Crystal  Case  Theory  Remark  Result
TiH2 in contact with 3C-SiC(001)  -  r²SCAN with HSE06 band edges  this method failed its lab check  electron barrier 0.22 eV; hole barrier 2.00 eV
TaN in contact with Ga2AsP(001)  -  r²SCAN with HSE06 band edges  this method failed a lab check: a barrier's change between two contacts on one III–V crystal; this method failed a lab check: a barrier's change between two nitrides or other such compounds on Si or Ge  electron barrier 1.52 eV; hole barrier 0.29 eV
ScIr in contact with 4H-SiC(000-1)  -  r²SCAN with HSE06 band edges  this method failed its lab check  electron barrier 1.48 eV; hole barrier 1.66 eV
Sc2Pt on 4H-SiC(0001)  -  r²SCAN with HSE06 band edges  this method failed its lab check  electron barrier 1.07 eV; hole barrier 2.07 eV
amorphous Hf0.7Ti0.3O1.45N0.36/ML WSe2 interface  -  r²SCAN with hybrid band edges  a learned potential made the glass; this method failed its lab check  electron barrier 0.679 eV; hole barrier 1.654 eV
film of Sn(100) on β-silicon nitride-structured Si3N4(10−10)  -  r²SCAN+rVV10 with HSE06 band edges  -  electron barrier 3.58 eV
S in place of Si at the interface of C54-TiSi2(311) on Si(111)  1.3×10¹⁴ per cm²  r²SCAN  a lone dopant may differ; an idealized interface; this method failed its lab check  electron barrier 0.26 eV; hole barrier 0.52 eV
HfRh on 6H-SiC(000-1)  -  r²SCAN with HSE06 band edges  this method failed its lab check  electron barrier 1.88 eV; hole barrier 1.03 eV
OsB2 on 4H-SiC(0001)  -  r²SCAN with HSE06 band edges  this method failed its lab check  electron barrier 1.89 eV; hole barrier 1.25 eV
tetragonal WSi2(110)/tetragonal MgSiAs2(100) interface  -  r²SCAN+rVV10 with HSE06 band edges  this method failed a lab check: a barrier's change between two metals on one substrate  electron barrier 0.94 eV; hole barrier 0.81 eV
TiSi2 in contact with CdS(000-1)  -  r²SCAN with HSE06 band edges  this method failed a lab check: a barrier's change between two contacts on one III–V crystal; this method failed a lab check: a barrier's change between two nitrides or other such compounds on Si or Ge  electron barrier 0.37 eV; hole barrier 1.80 eV
Al_Ge substitutional impurity at the NiGe(010)∥Ge(001) interface  1.55×10¹⁴ cm⁻²  HSE06  a lone dopant may differ; an idealized interface; the same calculation in r2SCAN failed its lab check  electron barrier 0.66 eV; hole barrier 0.09 eV